Simulation summary

monoclinic RbKCu4Cl4I2 (Pm); hybrid DFT (HSE06); density: 3.799 g/cm³; mean distance to the nearest neighbour: 2.560 Å; lattice constant a: 7.392 Å; lattice constant b: 5.452 Å; lattice constant c: 9.031 Å; β of the conventional cell: 111.6 °
tetragonal Ir6SnGe (P4/nbm); DFT (r2SCAN); density: 18.54 g/cm³; mean distance to the nearest neighbour: 2.544 Å; lattice constant a: 5.351 Å; lattice constant c: 8.410 Å
cubic NbRuCu4 (F-43m); DFT (r2SCAN); density: 9.834 g/cm³; mean distance to the nearest neighbour: 2.506 Å; lattice constant a: 6.714 Å; mean distance from the Ru site to its 16 nearest neighbours: 2.814 Å
orthorhombic Be8Ta3Ti (Fmmm); DFT (r2SCAN); density: 8.067 g/cm³; mean distance to the nearest neighbour: 2.259 Å; lattice constant a: 5.918 Å; lattice constant b: 7.301 Å; lattice constant c: 12.63 Å; mean distance from the Ti site to its 12 nearest neighbours: 2.572 Å
Ca2In (P-62m); DFT (r2SCAN); density: 3.271 g/cm³; mean distance to the nearest neighbour: 3.325 Å; lattice constant a: 9.061 Å; lattice constant c: 4.176 Å; mean distance from the Ca site to its first shell of neighbours: 3.621 Å
LiC2Se2 (C2/m); DFT-PBEsol; density: 3.087 g/cm³; mean distance to the nearest neighbour: 1.827 Å; lattice constant a: 7.306 Å; lattice constant b: 11.12 Å; lattice constant c: 5.073 Å; mean distance from the Se site to its first shell of neighbours: 1.808 Å
rhombohedral HfTi2Cr2N5 (R3m), R3m-ordered, unlike-pair fraction 10%; DFT-PBEsol (remark: not the ground state); density: 7.934 g/cm³; mean distance to the nearest neighbour: 2.090 Å; lattice constant a: 3.014 Å; lattice constant c: 71.54 Å
B2 ZnO; DFT (r2SCAN); density: 7.296 g/cm³; mean distance to the nearest neighbour: 2.291 Å; lattice constant a: 2.646 Å; mean distance from the Zn site to its 8 nearest neighbours: 2.291 Å [experiment: ZnO (phase not stated): density = 5.68 g/cm³ (single crystal, hexagonal, class 6mm)]
monoclinic Ca2GeF8 (C2/m); DFT (r2SCAN); density: 3.568 g/cm³; mean distance to the nearest neighbour: 1.961 Å; lattice constant a: 9.376 Å; lattice constant b: 7.149 Å; lattice constant c: 4.485 Å; β of the conventional cell: 109.3 °
tetragonal LaFeGa3 (I4mm); DFT (r2SCAN); density: 6.884 g/cm³; mean distance to the nearest neighbour: 2.616 Å; lattice constant a: 4.234 Å; lattice constant c: 10.87 Å; mean distance from the Fe site to its 5 nearest neighbours: 2.493 Å
tetragonal Sc4BiS3 (I4/mmm); DFT (r2SCAN); density: 4.943 g/cm³; mean distance to the nearest neighbour: 2.639 Å; lattice constant a: 5.483 Å; lattice constant c: 10.84 Å; mean distance from the Bi site to its 6 nearest neighbours: 2.798 Å
orthorhombic Te (Pnnm); r²SCAN+D3(BJ); density: 5.324 g/cm³; mean distance to the nearest neighbour: 2.752 Å; lattice constant a: 4.834 Å; lattice constant b: 11.51 Å; lattice constant c: 17.17 Å; mean distance from the Te site to its 2 nearest neighbours: 2.758 Å [experiment: Te (rhombic (as listed), metallic): density = 6.25 g/cm³]
trigonal Bi2STeH2 (P-3m1); DFT-PBEsol; density: 8.613 g/cm³; mean distance to the nearest neighbour: 2.545 Å; lattice constant a: 3.960 Å; lattice constant c: 8.227 Å; mean distance from the Bi site to its 3 nearest neighbours: 2.287 Å
rhombohedral Sc2GeCl2 (R-3m); r²SCAN+D3(BJ); density: 3.481 g/cm³; mean distance to the nearest neighbour: 2.651 Å; lattice constant a: 3.768 Å; lattice constant c: 27.16 Å; mean distance from the Cl site to its 3 nearest neighbours: 2.645 Å
tetragonal SrCaSn2O6 (P4/mmm); hybrid DFT (HSE06); density: 5.814 g/cm³; mean distance to the nearest neighbour: 2.185 Å; lattice constant a: 5.711 Å; lattice constant c: 4.037 Å; mean distance from the Sr site to its 12 nearest neighbours: 2.865 Å
BaPd2As2 (P4/mmm), at 3 GPa; DFT (r2SCAN); density: 7.795 g/cm³; mean distance to the nearest neighbour: 2.716 Å; shortest distance from Pd to another atom: 2.542 Å
monoclinic Sr2W3O8 (C2/m); DFT (r2SCAN); density: 8.167 g/cm³; mean distance to the nearest neighbour: 2.086 Å; lattice constant a: 12.33 Å; lattice constant b: 5.864 Å; lattice constant c: 4.958 Å; β of the conventional cell: 104.1 °
ZrTi2Pt (Ama2); DFT (r2SCAN); density: 9.161 g/cm³; mean distance to the nearest neighbour: 2.641 Å; lattice constant a: 5.169 Å; lattice constant b: 7.337 Å; lattice constant c: 7.305 Å; mean distance from the Zr site to its 14 nearest neighbours: 3.016 Å
NaCuHgSnTe4 (I-4); DFT (r2SCAN); density: 5.606 g/cm³; mean distance to the nearest neighbour: 2.692 Å; lattice constant a: 6.562 Å; lattice constant c: 12.61 Å; mean distance from the Na site to its 4 nearest neighbours: 2.970 Å
rhombohedral BaLi4Bi2 (R-3m); hybrid DFT (HSE06); density: 5.345 g/cm³; mean distance to the nearest neighbour: 2.957 Å; lattice constant a: 4.849 Å; lattice constant c: 26.68 Å; mean distance from the Bi site to its 7 nearest neighbours: 2.945 Å
rhombohedral CrB3 (R-3m); DFT (r2SCAN); density: 4.740 g/cm³; mean distance to the nearest neighbour: 1.803 Å; lattice constant a: 2.916 Å; lattice constant c: 24.09 Å; mean distance from the Cr site to its 10 nearest neighbours: 2.184 Å
Ta3WB4 (Pm); DFT (r2SCAN); density: 14.51 g/cm³; mean distance to the nearest neighbour: 2.129 Å
tetragonal PbHg4Se5 (I-4m2); hybrid DFT (HSE06); density: 7.408 g/cm³; mean distance to the nearest neighbour: 2.712 Å; lattice constant a: 4.440 Å; lattice constant c: 31.94 Å; mean distance from the Se site to its 4 nearest neighbours: 2.738 Å
HoFe3Cu2 (P6/mmm); DFT-PBEsol; density: 9.259 g/cm³; mean distance to the nearest neighbour: 2.494 Å; lattice constant a: 4.817 Å; lattice constant c: 4.101 Å; mean distance from the Fe site to its 8 nearest neighbours: 2.443 Å